Within LAK on r2SCAN geometries, an In atom (bonded to 4 O; to 5 O without the defect; 2.78 Å from the defect) at an O vacancy holding one H (charge +1; as H on metal; the missing O was bonded to 2 In, 1 Ga and 1 Zn; nearest metals In at 2.0 Å, Zn at 2.1 Å, Ga at 2.2 Å, In at 2.8 Å and Zn at 3.2 Å) in non-crystalline InGaZnO₄ (remark: such values missed their lab check, which had only other elements; a learned potential made the glass; the sign means little, as η is near 1) is found to have a quadrupole coupling C_Q of ¹¹⁵In of 232 MHz.